Simulation summary

PBEsol+D3(BJ) predicts that Cu2CdSiSe4 [I-42m] (remark: doubtful: the gap is so narrow that the bands may be inverted) has a mh* (harmonic average over directions) of 0.159 m_e.